Simulation summary

second intermediate in the aqueous cleavage of the Zn-O bond of Zn(OH)(H2O)2-OSn(OH)3 (a cluster model of an oxide of In, Ga, Zn or Sn, such as IGZO or ITO) by HF2⁻, 3 further explicit waters, etchant at 1 mol/L, a path on which the metal first binds the new group; at this point: with the bond whole and a new group other than water on the metal; B3LYP-D4/C-PCM; Zn-O distance (bond to the leaving group) 1.983 Å
In-Ga-Zn oxide (amorphous, 4:2:3 metal atomic ratio), O atom (bonded to 2 In and 1 Zn; 3.38 Å from the defect) at an O vacancy holding one H (charge -1; as H on metal; the missing O was bonded to 3 In; nearest metals In at 1.4 Å, In at 2.1 Å, In at 2.3 Å, Zn at 2.9 Å and Zn at 3.3 Å); DFT-r2SCAN (remark: not checked against measurements; a learned potential made the glass; it may ionize in a larger cell; metals trap two of the electrons, and in HSE06 such forms are almost never as stable as charge +1; without the cell's charged background, about 0.2 eV higher per unit of positive charge; with the core hole its sign may differ); initial-state O 1s binding-energy shift (relative to its element's mean in the defect-free film) -0.34 eV; initial-state O 1s binding-energy shift (relative to the same atom without the defect) 0.00 eV
FeB-type HfSi; DFT-HSE06 (remark: not checked against measurements); ballistic conductance per area (across the (111) plane) 0.231 ×10¹⁵ S/m²; ballistic conductance per area (mean over all planes) 0.227 ×10¹⁵ S/m²
amorphous HfO$_{2}$ surface with an OH density of 6.7 nm⁻², reaction Hf(NEtMe)4 → HfC12H32N4(H)* (in which the surface's O-H bond parts, with what it took from the surface in brackets; Hf(NEtMe)4 = tetrakis(ethylmethylamido)hafnium) at a full inhibitor layer of acetic acid (bound by AcOH + OH* → C2H3O2* + H2O; 6.7 per nm²), less one molecule per cell,, supercell area of 1.19 nm²; r2SCAN+rVV10 (remark: one patch of a glass that a learned potential made); reacting N-H distance at the transition state 1.55 Å; reacting O-H distance at the transition state 1.14 Å; reacting Hf-O distance at the transition state 4.44 Å
gaseous RuF2(CO)⁺, quartet, cation of: carbonyldifluororuthenium; ωB97X-D3(BJ); Ru-F distance (center to ligand) 1.804 Å; Ru-C distance 2.009 Å; C-Ru-F angle 95 degrees; F-Ru-F angle 170 degrees
4H-CSi, $\mathrm{Ti_{Si}}$ defect, 4H host, S = 1/2 center on the quasi-cubic silicon lattice site, net charge -1, near-C1 geometry; DD-PBE0 on HSE06 geometries (remark: not fully relaxed; sensitive to the k-mesh); net spin on all the C atoms 0.10 electrons; net spin on all the Si atoms 0.15 electrons; net spin on all the Ti atoms 0.76 electrons
GaInO$_{4}$Zn [P2/m], ($\mathrm{Al_{Zn}}$ + $\mathrm{O_{i}}$) complex, Ga and Zn ordered in rows, charge 0, spin 1/2, about C1 symmetry, nucleus: Zn with 5 O at 2.00 to 2.22 Å, 2.38 Å from the atom with the most spin; PBEsol on HSE06 geometries (remark: this charge is never the stable one); quadrupole coupling eQVzz/h of ⁶⁷Zn -11.0 MHz; net spin on the atom (in its Voronoi cell) 0.020 electrons
diamond-cubic Ge [Fd-3m], Be on Ge's site, with the pure elements as reservoirs; rev-vdW-DF2 with HSE06 band edges (remark: an unsure finite-size correction; not checked against measurements); formation energy with Fermi level in mid gap 0.22 eV; most stable charge with Fermi level in mid gap -2 e
single Mo adatom on the Ru(0001) surface whose outermost layer is one-quarter Cr; DFT-PBEsol (remark: the same calculation in r2SCAN+rVV10 missed its lab check on metal adatoms; the added element's arrangement is assumed); adsorption energy from the free atom (negative if bound) -6.159 eV
wurtzite AlN with Zn on 8.33% of the cation sites and Zr on 8.33% of the cation sites, stress-free, one quasi-random Al40Zn4Zr4N48 cell; r2SCAN+rVV10; mean Born effective charge of Al (perpendicular to c) 2.58 e; mean Born effective charge of Al (along c) 2.74 e; mean Born effective charge of Zn (perpendicular to c) 1.80 e; mean Born effective charge of Zn (along c) 1.99 e; mean Born effective charge of Zr (perpendicular to c) 3.81 e; mean Born effective charge of Zr (along c) 4.40 e
pristine (110) facet of Mo, ordered monolayer of the phosphonic acid C12H11O3P (R-PO(OH)2 → RPO3H* + ½ H2, R = biphenyl-4-yl), coverage 3.58 molecules nm⁻², 1 per surface cell; rev-vdW-DF2 (remark: this kind of calculation missed its lab check; such tilts were far too large); tilt of the tails from the surface normal 41 degrees
interstitial H in non-crystalline Ga-Zn oxide of metal ratio Ga:Zn = 1:2, sample-averaged; HISS (remark: a learned potential made the glass; the activation energy is too high, to judge by measurements); long-range migration barrier from the deepest site (charge +1) 1.59 eV
Al$_{3}$Y [P6$_{3}$/mmc], Al-rich by 0.2 at.%; PBEsol + transition-state theory with r2SCAN vibrations (remark: the same calculation in r2SCAN missed its lab check on diffusion in compounds; a lower path may exist); Arrhenius activation energy at 300 °C of the net-transport (not tracer) diffusivity of Al (in the basal plane) 2.90 eV; log10 of the net-transport (not tracer) diffusivity of Al in cm²/s at 100 °C (in the basal plane) -38.9; log10 of the net-transport (not tracer) diffusivity of Al in cm²/s at 300 °C (in the basal plane) -25.3; log10 of the net-transport (not tracer) diffusivity of Al in cm²/s at 400 °C (in the basal plane) -21.5
gaseous MoCl3; ωB97M-V//PBE0-D3(BJ); energy of the broken-symmetry doublet relative to the quartet 62.2 kJ/mol
Si, ($\mathrm{Ge_{Si}}$ + $\mathrm{Si_{i}}$) complex, q = -1, S = 1/2, approximate Cs symmetry; r2SCAN on HSE06 geometries (remark: probably depends on the cell's size; sensitive to the k-mesh); net spin on all the Ge atoms 0.12 electrons; net spin on all the Si atoms 0.88 electrons
gaseous [(InI3)2]⁺, doublet, rearranged, cation of: indium triiodide dimer; ωB97X-D3(BJ); In-In distance 3.473 Å; shortest In-I distance 2.566 Å
half-Heusler MgPdSb [F-43m]; LAK (remark: not checked against measurements); ballistic conductance per area (across the (001) plane) 0.650 ×10¹⁵ S/m²; ballistic conductance per area (across the (110) plane) 0.639 ×10¹⁵ S/m²; ballistic conductance per area (across the (111) plane) 0.674 ×10¹⁵ S/m²; ballistic conductance per area (mean over all planes) 0.655 ×10¹⁵ S/m²
adsorbed MoOCl$_{4}$ on Si-terminated Mo$_{5}$Si$_{3}$(110); r2SCAN+rVV10//rev-vdW-DF2 (remark: the same calculation in rev-vdW-DF2 missed its lab check); adsorption energy (negative if bound) -3.83 eV; formation energy (against Mo(s), HCl(g), H2O(g) and H2(g)) -4.52 eV
periodic bulk crystal of NiO [Fm-3m], etch reaction NiO(s) + 2 CH3OH(g) → Ni(OCH3)2(g) + H2O(g); RPBE//r2SCAN+rVV10 (remark: only r2SCAN+rVV10 has a lab check's verdict); overall reaction energy per atom removed 0.89 eV
alpha-Al$_{2}$O$_{3}$, ($\mathrm{Ga_{Al}}$ + $\mathrm{H_{i}}$) complex, charge +1, atom: O with 1 H at 1.00 Å, 3 Al at 1.91 to 2.17 Å and 1 Ga at 2.28 Å, 1.0 Å from the defect; DFT-r2SCAN; Bader charge of O (ground state) -1.54 e; change in the Bader charge of O (from the perfect crystal) 0.14 e
(101) surface of α-cristobalite SiO$_{2}$ with 4.9 Q³ silanols per nm², reaction O-TaCl4* + H → O-TaCl3* + HCl (ligand's removal by a hydrogen atom; following O-H* + TaCl5 → O-TaCl4* + HCl; the grafted Ta is bonded to one O and one OH of the surface), simulation cell of area 1.63 nm²; HSE06-D3(BJ)//r2SCAN+rVV10 (remark: not checked against measurements); activation barrier (from the adsorbed state) 0.15 eV; transition-state energy (relative to the separated reactants) 0.12 eV; reverse barrier (from the adsorbed products) 1.09 eV; overall barrier (largest rise from any state to a later one, desorption included) 0.15 eV
h-BN [P63/mmc], Sb on B's site; DD-RSH-CAM; emission width at 300 K (electron capture at charge +1) 0.66 eV
interstitial nitrogen at the coincidence interface joining the (110) face of tetragonal MoSi$_{2}$ to the tantalum-terminated (0001) face of TaN in the WC structure, solute coverage 1 atom per 0.71 nm², 4:9 coincidence cell, 0.1° rotation, TaN strained 2.8% and 2.5%; DFT-r2SCAN (remark: this method missed its lab check; an idealized interface, with no sites tried inside the TaN; the host has moments that may be an artifact; the conductor would break within itself first); Rice-Wang change in the work of separation per solute atom (negative if embrittling) (solute on the TaN fracture surface) -1.76 eV; change in the work of separation per area (solute on the TaN fracture surface) -0.40 J/m²
bare RuAl(110), O atom (in Cl3MoO; bonded to Mo, and to Al of the surface) of reacted MoOCl4 (split into Cl3MoO (on Al and Ru) and Cl (on Al and Ru)), coverage 1.00 per nm²; PBEsol ΔSCF on r2SCAN+rVV10 geometries (remark: not checked against measurements; other products may be lower); core-level O 1s binding-energy shift (relative to O bonded to Mo in gaseous MoOCl4, after adding the adsorbate-free surface's work function) -4.14 eV
gas-phase dissociative electron attachment e⁻ + MeNH2 → CH2NH2⁻ + H, parent molecule: methylamine; CCSD(T)//ωB97X-D3(BJ) (remark: not checked against measurements); thermochemical threshold energy at 0 K 4.44 eV
β-N$_{4}$Si$_{3}$, $\mathrm{Fe_{Si}}$ defect, charge -1, spin 5/2, about Cs symmetry, nucleus: Si with 4 N at 1.69 to 1.75 Å, 3.11 Å from the atom with the most spin, mean of 2 alike; DFT-HSE06 (remark: the isotropic part lacks core polarization); principal ²⁹Si hyperfine value (smallest in size) -1.34 MHz; principal ²⁹Si hyperfine value (middle in size) -1.82 MHz; principal ²⁹Si hyperfine value (largest in size) -3.15 MHz
gas-phase reaction Zr(NH2)(OMe)3 → Zr(OMe)3 + NH2; r2SCAN-D4//PBE0-D3(BJ) (remark: not checked against measurements); bond dissociation enthalpy at 298 K 385.7 kJ/mol
rock-salt CTi, $\mathrm{Ni_{Ti}}$ defect; DFT-r2SCAN (remark: not checked against measurements); isotropic principal value of the elastic dipole (positive if it expands the crystal) -4.8 eV
isolated Ru atom on pristine Pnma-NiSi(010) (b < a, c); r2SCAN+rVV10 (remark: probably depends on the cell's size; the thin slab distorts; the surface is metastable, as it has a lower form); distance to the nearest Si atom (at the easiest hop's saddle) 2.22 Å; height above the clean surface's outermost atom (at the easiest hop's saddle) 1.35 Å; Bader charge (at the easiest hop's saddle) -0.81 e; magnitude of its Hirshfeld spin moment (at the easiest hop's saddle) 1.22 μB
ordered Ge$_{0.25}$Si$_{0.75}$ [P$\bar{4}$m2], $\mathrm{Nb_{Si}}$ defect, ordered alloy, 2g site coordinated by 2 Si and 2 Ge, mean distance 2.38 Å; DFT-r2SCAN (remark: may be far off, from a poor partition); Bader charge of the Nb atom (defect charge +1) 0.96 e; Bader charge of the Nb atom (defect charge 0) 0.92 e; Bader charge of the Nb atom (defect charge -1) 0.89 e
adsorbed CH$_{3}$CH$_{2}$CH$_{2}$ on Si-terminated NiSi$_{2}$(111); optB88-vdW//rev-vdW-DF2 (remark: the same calculation in rev-vdW-DF2 missed its lab check); formation energy (against CH4(g) and H2(g)) 0.90 eV
VSi2 [P6222], Ti on V's site; RPBE + defect scattering theory (remark: not checked against measurements; only the initial slope, as a whole at.% may add far less); residual resistivity in the dilute limit (averaged over directions) 18.6 μΩ cm per at.%